hexagonal Nd₅Sb₃ (P6₃/mcm)
functional: r²SCAN
bulk resistivity at room temperature: 70.5 μΩ·cm